Simulation summary

| Formula | System | Method | Remark | net Cu loading per cycle at T = 100 °C [atoms/nm²] |
|---|---|---|---|---|
| thermal ALD of Cu on Cu(111) from Cu(hfac)2, then O2, then NH3 | doses: 10 Pa for 2 s then 100 Pa for 10 s then 100 Pa for 10 s, with 5 s purges, hfac: hexafluoroacetylacetonate | a mean-field microkinetic model on optB88-vdW//rev-vdW-DF2 (worse than guessing on published processes) | this model missed its lab check; the precursor already loosens a ligand as it lands; the model has no sink for the precursor's carbon, so any that stays limits growth; saturation is unsure, as dense layers rebuild the surface; no growth of Cu, with solid C favoured; that may be false, as this functional puts deposition too far uphill | 0.00 |